First-principles data

compound	space group	case	experiment	functional	remark	result
Zn₂PtCo	Fm3̄m, No. 225	-	-	DFT-LDA	doubtful	mean density of states in a window of roughly ±0.4 eV centred on EF 0.737 states/eV per atom
AlMn	Pm3̄m, No. 221	W_Al center, 12.5% W	-	OFR2	-	mean density of states in a window of roughly ±0.4 eV centred on EF 0.827 states/eV per atom; DOS spin polarization near EF -16.09 %; total spin magnetic moment of the cell 21.6 μ_B; maximum spin magnetic moment on a single atom 2.876 μ_B
4H-Ag	P63/mmc	Li substituting for Ag (site 2 of 2), 1 in 36	-	hybrid DFT (HSE06)	-	mean density of states in a window of roughly ±0.4 eV centred on EF 0.238 states/eV per atom
Ga₃Ir₄ScLa₂	C222, No. 21	Ag_Ir center (site 3 of 3), 1 in 12	-	DFT (PBEsol)	-	mean density of states in a window of roughly ±0.4 eV centred on EF 0.568 states/eV per atom
Ta2CrFe3	R-3m	-	-	DFT (PBEsol)	-	mean density of states in a window of roughly ±0.4 eV centred on EF 1.286 states/eV per atom; DOS spin polarization near EF -8.94 %; maximum spin magnetic moment on a single atom 0.448 μ_B
Zn₁₀Cu₂Mg	P1̄, No. 2	-	-	DFT-LDA	-	mean density of states in a window of roughly ±0.4 eV centred on EF 0.306 states/eV per atom
TaRhCuNi3	R3m	-	-	rMS-RPBEl	-	mean density of states in a window of roughly ±0.4 eV centred on EF 0.937 states/eV per atom; energy relative to the composition-weighted average of TaRhNi₄ and TaRhCu₄ in their F4̄3m forms 11.75 meV/atom
BiSn₂Pd₉	P4/mmm, No. 123	Cd_Sn center, 25% Cd	-	AM05	doubtful: the average over energy may be far from the value at the Fermi level itself, and can even change the other way	mean density of states in a window of roughly ±0.4 eV centred on EF 0.460 states/eV per atom
MoNbTaS₅Se	P1, No. 1	-	-	rev-vdW-DF2	-	mean density of states in a window of roughly ±0.4 eV centred on EF 0.612 states/eV per atom
InTi₂ScC	P2/m, No. 10	-	-	hybrid DFT (HSE06)	-	mean density of states in a window of roughly ±0.4 eV centred on EF 0.476 states/eV per atom
RuNiLaGe₂	I4̄m2, No. 119	Ge_Ni[0] center, 25-atom cell	-	DFT (r2SCAN)	-	mean density of states in a window of roughly ±0.4 eV centred on EF 0.630 states/eV per atom
Cr₄MoHf	F4̄3m, No. 216	V_Hf[0] center, 24-atom cell	-	hybrid DFT (HSE06)	-	mean density of states in a window of roughly ±0.4 eV centred on EF 0.502 states/eV per atom
ZnCu₂RuY₄	R3̄m, No. 166	Cd_Cu center, 1 in 8	-	optB88-vdW	-	mean density of states in a window of roughly ±0.4 eV centred on EF 0.691 states/eV per atom
NiPdPt₂Fe₂Mn₄	I4mm, No. 107	-	-	DFT (PBEsol)	-	mean density of states in a window of roughly ±0.4 eV centred on EF 0.944 states/eV per atom; DOS spin polarization near EF -1.99 %; maximum spin magnetic moment on a single atom 3.784 μ_B
α-Cr₂Ti	-	Sb_Ti center, 1 in 8	-	DFT (PBEsol)	-	mean density of states in a window of roughly ±0.4 eV centred on EF 0.680 states/eV per atom
VWTa₂S₈	P3m1, No. 156	-	-	r²SCAN+D3(BJ)	-	mean density of states in a window of roughly ±0.4 eV centred on EF 0.309 states/eV per atom; DOS spin polarization near EF -25.95 %; maximum spin magnetic moment on a single atom 1.006 μ_B
AlZr₄C₂Sb	P6̄m2, No. 187	Al_Zr[0] center (site 2 of 2), 32-atom cell	-	HISS	-	mean density of states in a window of roughly ±0.4 eV centred on EF 0.329 states/eV per atom
BiSr₅As₂	Fmmm, No. 69	Ni_As center, 1 in 8	-	hybrid DFT (HSE06)	-	mean density of states in a window of roughly ±0.4 eV centred on EF 0.107 states/eV per atom; DOS spin polarization near EF 24.63 %; total spin magnetic moment of the cell 0.997 μ_B; maximum spin magnetic moment on a single atom 0.207 μ_B
Pd₃PtFe₁₂	Im3̄m, No. 229	-	-	OFR2	-	mean density of states in a window of roughly ±0.4 eV centred on EF 1.000 states/eV per atom; DOS spin polarization near EF -61.84 %; maximum spin magnetic moment on a single atom 2.747 μ_B
NiAs-type ScTe	P63/mmc	-	-	DFT (r2SCAN)	-	mean density of states in a window of roughly ±0.4 eV centred on EF 0.749 states/eV per atom
In₃Te	R3̄m, No. 166	-	-	BEEF-vdW	-	mean density of states in a window of roughly ±0.4 eV centred on EF 0.423 states/eV per atom
Rh₂Mg	Fd3̄m, No. 227	Ir_Rh center, 1 in 16	-	DFT (PBEsol)	-	mean density of states in a window of roughly ±0.4 eV centred on EF 1.033 states/eV per atom
NiYGe	Pnma, No. 62	Ta_Y center, 1 in 8	-	DFT (r2SCAN)	-	mean density of states in a window of roughly ±0.4 eV centred on EF 0.506 states/eV per atom
Fe	Fm-3m	-	Fe (Im-3m): Young's modulus 210 GPa (99% Fe); Fe (α, bcc, Im-3m): shear modulus 84 GPa	DFT (r2SCAN)	-	mean density of states in a window of roughly ±0.4 eV centred on EF 1.617 states/eV per atom; shear modulus (VRH average) 186.7 GPa; modulus of elasticity (Hill average) 467.8 GPa; elastic tensor component C11 461.1 GPa; elastic tensor component C12 243.1 GPa; elastic tensor component C44 267.6 GPa
ZrTiTa2Si8	Pmm2	Nb substituting for Ta (site 2 of 2), 1 in 8	-	HISS	-	mean density of states in a window of roughly ±0.4 eV centred on EF 0.307 states/eV per atom
Sr3CaHf4Sb8	R-3m	-	-	DFT (r2SCAN)	-	mean density of states in a window of roughly ±0.4 eV centred on EF 0.189 states/eV per atom; energy relative to the composition-weighted average of CaHfSb₂ and SrHfSb₂ in their R3̄m forms 4.279 meV/atom
Sn₄AgAu	C2/m, No. 12	As_Sn center, 1 in 16	-	hybrid DFT (HSE06)	-	mean density of states in a window of roughly ±0.4 eV centred on EF 0.365 states/eV per atom
BaIrNiSi2	I-4m2	-	-	DFT (r2SCAN)	-	mean density of states in a window of roughly ±0.4 eV centred on EF 0.504 states/eV per atom
TiZr₅N₆	P3̄m1, No. 164	V_N[0] center (site 1 of 3), 36-atom cell	-	HSEsol	-	mean density of states in a window of roughly ±0.4 eV centred on EF 0.306 states/eV per atom
2H-NbSe₂	P6₃/mmc, No. 194	I_Se center, 1 in 16	-	MS0	doubtful: the cells may differ in a second way, such as a distortion that only some of them made, so their differences needn't come from the stated change	mean density of states in a window of roughly ±0.4 eV centred on EF 0.563 states/eV per atom
Ga₄InP₂Sb₃	Cm, No. 8	Si_Ga center (next to 1 P and 3 Sb), 1 in 12	-	hybrid DFT (HSE06)	-	mean density of states in a window of roughly ±0.4 eV centred on EF 0.167 states/eV per atom
ZnZr₆N	P1̄, No. 2	Hf_Zr center (13-fold site), 1 in 18	-	DFT (r2SCAN)	-	mean density of states in a window of roughly ±0.4 eV centred on EF 0.764 states/eV per atom